Q: What does HSE give for K3TaNb2O9 (P3m1)?
A: The net magnetic moment is 0.00 μB per atom.

Q: What does r2SCAN+rVV10 give for NaSiSe2 (P-1)?
A: The net magnetic moment is 0.00 μB per atom.

Task: estimate the r²SCAN result for Al5Mo7N14 (Cmcm).
Answer: net magnetic moment 0.00 μB per atom

Task: estimate the r²SCAN result for Zr2AsO2 (P-3m1).
Answer: net magnetic moment 0.00 μB per atom

Q: What does r²SCAN give for ScZrW3C5 (Pmn21)?
A: The net magnetic moment is 0.00 μB per atom.

Task: estimate the r²SCAN result for titanium monoboride (TiB) (P63/mmc).
Answer: net magnetic moment 0.00 μB per atom

Task: estimate the r²SCAN result for K2NaSrCaY3Mn4O16 (P21/m) (remark: the magnetic order is undecided).
Answer: net magnetic moment 0.21 μB per atom

Task: estimate the r2SCAN+rVV10 result for AlPoI (P21/c).
Answer: net magnetic moment 0.00 μB per atom